HfZrTi2Si4 (Pm) by vdW-DF → N(E) within ~0.2 eV of E_F 0.306 states/eV per atom
LaBi2AlO6 (No. 31) by r2SCAN+D4 (remark: doubtful: it includes the strain energy of another functional's geometry) → ΔE_f -2.31 eV/atom
β-Si3N4 (No. 176), relaxed from P63 by HSE06@PBE → computed band gap 5.78 eV [lab value: Si3N4 (amorphous): band gap 5.0 eV (approximate value)]
SnPtS4, two-dimensional crystal, uniaxial strain of +3% parallel to the shortest primitive vector by BLYP → ionization potential 6.12 eV
Ga6TeSe3S2, two-dimensional crystal by HSE06@PBE → computed band gap 2.88 eV
Ge2HfN4 (No. 6), biaxial ε_∥ = +3%, (010) plane by DFT (PBEsol) → effective mass of electrons 0.28 m_e
BaSrZrSnO6 (No. 47) by r2SCAN meta-GGA → V/N 14.1 Å3/atom
spinel MgIn2O4 (Fd-3m), at 15 GPa by HSE06@PBE → computed minimum direct energy gap 3.963 eV